DFT results

ordered Cd$_{0.25}$Zn$_{0.75}$S$_{0.25}$Te$_{0.75}$ [Amm2] / MACE-MPA-0 (machine-learned potential) / arithmetic mean of the Voigt and Reuss shear moduli: 19.83 GPa / Young's modulus (Voigt–Reuss–Hill average): 52.13 GPa / frequency of the highest optical mode at Γ in the computed cell: 242.6 cm-1 / Poisson's ratio ν$_{H}$ in the Hill approximation: 0.315 / polycrystalline P-wave velocity: 3.750 km s⁻¹ / transverse acoustic velocity v$_{T}$ in polycrystalline form: 1.950 km s⁻¹
KNa2LaI6 [R3] / PBEsol / arithmetic mean of the Voigt and Reuss shear moduli: 3.71 GPa / Young's modulus (Voigt–Reuss–Hill average): 10.12 GPa / elastic stiffness constant C$_{11}$: 16.88 GPa / elastic stiffness constant C$_{12}$: 10.73 GPa / elastic stiffness constant C$_{13}$: 9.68 GPa / elastic stiffness constant C$_{33}$: 16.62 GPa
Ga$_{2}$BP$_{3}$ [Cm] / PET-OMat-S (machine-learned potential) / arithmetic mean of the Voigt and Reuss shear moduli: 65.19 GPa / Young's modulus (Voigt–Reuss–Hill average): 159.2 GPa / Poisson's ratio ν$_{H}$ in the Hill approximation: 0.221 / empirically estimated Vickers hardness: 9.843 GPa / polycrystalline P-wave velocity: 6.867 km s⁻¹ / transverse acoustic velocity v$_{T}$ in polycrystalline form: 4.111 km s⁻¹
MgLa2FeSeS5 [P1] / MACE-MPA-0 (machine-learned potential) / arithmetic mean of the Voigt and Reuss shear moduli: 15.81 GPa / Young's modulus (Voigt–Reuss–Hill average): 43.54 GPa / frequency of the highest optical mode at Γ in the computed cell: 339.2 cm-1 / alloy formation enthalpy from the R$\bar{3}$ parent compounds MgLa$_{2}$FeS$_{6}$ and MgLa$_{2}$FeSe$_{6}$: -7.924 meV per atom / Poisson's ratio ν$_{H}$ in the Hill approximation: 0.377 / polycrystalline P-wave velocity: 4.151 km s⁻¹
CaIrP [I41md] / SevenNet-l3i5 (machine-learned potential) / arithmetic mean of the Voigt and Reuss shear moduli: 24.41 GPa / Young's modulus (Voigt–Reuss–Hill average): 68.28 GPa / elastic stiffness constant C$_{11}$: 133.5 GPa / elastic stiffness constant C$_{12}$: 80.06 GPa / elastic stiffness constant C$_{13}$: 113.3 GPa / elastic stiffness constant C$_{33}$: 187.4 GPa
ordered Hg$_{0.8}$Zn$_{0.2}$Se$_{0.8}$Te$_{0.2}$ [Imm2] / PBEsol / arithmetic mean of the Voigt and Reuss shear moduli: 15.83 GPa / Young's modulus (Voigt–Reuss–Hill average): 43.08 GPa / Poisson's ratio ν$_{H}$ in the Hill approximation: 0.360 / polycrystalline P-wave velocity: 3.092 km s⁻¹ / transverse acoustic velocity v$_{T}$ in polycrystalline form: 1.445 km s⁻¹ / Debye temperature from elastic constants: 158.2 K
Ba3SrSb4H4 [P1] / PET-OMat-S (machine-learned potential) / arithmetic mean of the Voigt and Reuss shear moduli: 14.09 GPa / Young's modulus (Voigt–Reuss–Hill average): 36.09 GPa / frequency of the highest optical mode at Γ in the computed cell: 3776 cm-1 / Poisson's ratio ν$_{H}$ in the Hill approximation: 0.281 / polycrystalline P-wave velocity: 3.103 km s⁻¹ / transverse acoustic velocity v$_{T}$ in polycrystalline form: 1.714 km s⁻¹
Ni$_{3}$Pt$_{5}$Pd$_{6}$Al$_{2}$ [C2] / EAM (force field) / arithmetic mean of the Voigt and Reuss shear moduli: 60.60 GPa / Young's modulus (Voigt–Reuss–Hill average): 166.3 GPa / frequency of the highest optical mode at Γ in the computed cell: 309.8 cm-1 / alloy formation enthalpy from the I4/mmm parent compounds Pt$_{4}$Pd$_{3}$Al and Ni$_{4}$Pd$_{3}$Al: -25.45 meV per atom / Poisson's ratio ν$_{H}$ in the Hill approximation: 0.372 / polycrystalline P-wave velocity: 4.690 km s⁻¹
RbTl$_{2}$ClBr$_{2}$ [Cm] / PBEsol / arithmetic mean of the Voigt and Reuss shear moduli: 7.33 GPa / Young's modulus (Voigt–Reuss–Hill average): 19.48 GPa / frequency of the highest optical mode at Γ in the computed cell: 136.6 cm-1 / alloy formation enthalpy from the P$\bar{3}$m1 parent compounds Tl$_{3}$ClBr$_{2}$ and Rb$_{3}$ClBr$_{2}$: 0.687 meV per atom / Poisson's ratio ν$_{H}$ in the Hill approximation: 0.329 / polycrystalline P-wave velocity: 2.309 km s⁻¹
ordered In$_{0.8}$Al$_{0.2}$P$_{0.8}$As$_{0.2}$ [I$\bar{4}$m2] / PET-OMat-S (machine-learned potential) / arithmetic mean of the Voigt and Reuss shear moduli: 32.90 GPa / Young's modulus (Voigt–Reuss–Hill average): 83.54 GPa / elastic stiffness constant C$_{11}$: 111.5 GPa / elastic stiffness constant C$_{12}$: 24.48 GPa / elastic stiffness constant C$_{13}$: 45.90 GPa / elastic stiffness constant C$_{33}$: 88.31 GPa
Pt$_{2}$NiCu$_{9}$ [P$\bar{3}$m1] / EAM (force field) / arithmetic mean of the Voigt and Reuss shear moduli: 57.99 GPa / Young's modulus (Voigt–Reuss–Hill average): 154.7 GPa / elastic stiffness constant C$_{11}$: 256.2 GPa / elastic stiffness constant C$_{12}$: 116.6 GPa / elastic stiffness constant C$_{13}$: 95.39 GPa / elastic stiffness constant C$_{33}$: 272.3 GPa
Ti$_{12}$HfIn$_{3}$ [Imm2] / PET-OMat-S (machine-learned potential) / arithmetic mean of the Voigt and Reuss shear moduli: 44.25 GPa / Young's modulus (Voigt–Reuss–Hill average): 115.8 GPa / frequency of the highest optical mode at Γ in the computed cell: 253.0 cm-1 / alloy formation enthalpy from the P63/mmc parent compounds Ti$_{3}$In and Ti$_{3}$Hf: 11.65 meV per atom / Poisson's ratio ν$_{H}$ in the Hill approximation: 0.309 / polycrystalline P-wave velocity: 5.081 km s⁻¹
WTiC$_{2}$ [P31m] / MACE-MPA-0 (machine-learned potential) / arithmetic mean of the Voigt and Reuss shear moduli: 52.93 GPa / Young's modulus (Voigt–Reuss–Hill average): 149.0 GPa / elastic stiffness constant C$_{11}$: 345.1 GPa / elastic stiffness constant C$_{12}$: 288.7 GPa / elastic stiffness constant C$_{13}$: 167.6 GPa / elastic stiffness constant C$_{33}$: 490.0 GPa
ordered K$_{1.75}$Na$_{0.25}$O [Imm2] / MACE-MPA-0 (machine-learned potential) / arithmetic mean of the Voigt and Reuss shear moduli: 9.47 GPa / Young's modulus (Voigt–Reuss–Hill average): 24.81 GPa / frequency of the highest optical mode at Γ in the computed cell: 298.9 cm-1 / alloy formation enthalpy from the P42/mnm parent compounds K$_{2}$O and Na$_{2}$O: 8.081 meV per atom / Poisson's ratio ν$_{H}$ in the Hill approximation: 0.309 / polycrystalline P-wave velocity: 4.181 km s⁻¹
Ir4Pt4CuNi5 [P-1] / PET-OMat-S (machine-learned potential) / arithmetic mean of the Voigt and Reuss shear moduli: 99.77 GPa / Young's modulus (Voigt–Reuss–Hill average): 262.2 GPa / frequency of the highest optical mode at Γ in the computed cell: 249.1 cm-1 / alloy formation enthalpy from the C2/m parent compounds Ir$_{2}$Pt$_{2}$Cu$_{3}$ and Ir$_{2}$Pt$_{2}$Ni$_{3}$: -4.967 meV per atom / Poisson's ratio ν$_{H}$ in the Hill approximation: 0.314 / polycrystalline P-wave velocity: 4.680 km s⁻¹
Ca$_{3}$Al$_{2}$O$_{6}$ [I4/mmm] / SevenNet-0+D3(BJ) (machine-learned potential) / arithmetic mean of the Voigt and Reuss shear moduli: 68.25 GPa / Young's modulus (Voigt–Reuss–Hill average): 174.2 GPa / elastic stiffness constant C$_{11}$: 195.5 GPa / elastic stiffness constant C$_{12}$: 147.6 GPa / elastic stiffness constant C$_{13}$: 57.17 GPa / elastic stiffness constant C$_{33}$: 255.8 GPa; vs lab value: Ca3Al2O6 (Pa-3): Young's modulus = 145 GPa